{"compound": "As3 Sb1 Se2 Y6", "space_group": "C2", "method": "DFT (r2SCAN)", "average bond length from Sb to its 6 closest atoms [Å]": 3.006, "average bond length from As to its 6 closest atoms [Å]": 2.897}
{"compound": "Bi1 Sb1 Se2 Te1", "space_group": "Cm", "method": "r2SCAN+D3(BJ)", "average bond length from Sb to its 6 closest atoms [Å]": 2.959, "average bond length from Bi to its 6 closest atoms [Å]": 3.000}
{"compound": "Au3 Bi1 Sb2 Sn6", "space_group": "C2/m", "method": "DFT (r2SCAN)", "average bond length from Sb to its 6 closest atoms [Å]": 3.062, "average bond length from Bi to its 6 closest atoms [Å]": 3.139}